MoOCl₃ adsorbate on the Si termination of hexagonal MoSi₂(101̄1) / rev-vdW-DF2 (remark: some starts fell apart, so it may be short-lived) / shortest bond from adsorbate Mo to surface Si: 2.44 Å / shortest bond from adsorbate Mo to surface Mo: 2.68 Å / shortest bond from adsorbate Cl to surface Si: 2.21 Å / shortest bond from adsorbate O to surface Si: 1.72 Å / shortest bond from adsorbate O to surface Mo: 2.12 Å / longest Mo-Cl bond length within the adsorbate: 2.60 Å